Computed values

We ran r2SCAN+rVV10 on interstitial F at the coincidence interface of Si-terminated CoSi2(111) with two sheets of graphene (solute coverage of one atom per 1.10 nm², surface unit cells matched 3:7, relative rotation 10.9°, 0.1% and 0.1% strain on graphene) (remark: not checked against measurements; an idealized interface, with no sites tried inside the graphene) and found that its free-surface segregation energy from its most stable form, which pushes one Co off its site into an interstice, in bulk CoSi2 (negative if bound) (solute on the graphene fracture surface) is 0.18 eV.